Computed values

Task: estimate the mBEEF result for tetragonal MnSn₂ [I4/mcm, No. 140] (+2.4% biaxial strain in the (110) plane).
Answer: total magnetic moment per atom 1.19 μ_B/atom

Q: What does PBEsol give for rhombohedral BaRuNi₃O₈ [R-3m, No. 166]?
A: The total magnetic moment per atom is 0.07 μ_B/atom.

Q: What does HSE12s give for hexagonal Ni₃In [P6₃/mmc, No. 194] (at 8 GPa)?
A: The total magnetic moment per atom is 0.54 μ_B/atom.

Task: estimate the r²SCAN+rVV10 result for CoRu2Au [P4/mmm] (remark: doubtful).
Answer: total magnetic moment per atom 1.30 μ_B/atom

Task: estimate the HSE06 result for CaReF6 [R-3] (-0.8% uniaxial strain along [0001]).
Answer: total magnetic moment per atom 0.38 μ_B/atom

Q: What does LDA+U+SOC give for hexagonal CaGd₂Zn₆ [P6/mmm, No. 191]?
A: The total magnetic moment per atom is 1.65 μ_B/atom.

Q: What does PBEsol give for orthorhombic Zr₂CrMnCo₂ [Cmcm, No. 63] (-3% biaxial strain in the (100) plane)?
A: The total magnetic moment per atom is 0.17 μ_B/atom.

Task: estimate the vdW-DF-C09 result for trigonal V₂IrNi₂Si₄ [P3m1, No. 156] (+2% uniaxial strain along [0001], other dimensions held).
Answer: total magnetic moment per atom 0.16 μ_B/atom

Task: estimate the PBEsol result for K2NiF4-type Sr₂FeO₄ (spins parallel).
Answer: total magnetic moment per atom 0.45 μ_B/atom

Q: What does LDA+U give for cubic Ba₂UMnS₆ [Fm-3m, No. 225] (+1.5% uniaxial strain along [110])?
A: The total magnetic moment per atom is 0.50 μ_B/atom.

Q: What does PBEsol give for trigonal PtCo₅Ni₄ [P3m1, No. 156]?
A: The total magnetic moment per atom is 1.09 μ_B/atom.

Task: estimate the WC result for Hf2Ir2Co2InPb [P-4m2].
Answer: total magnetic moment per atom 0.38 μ_B/atom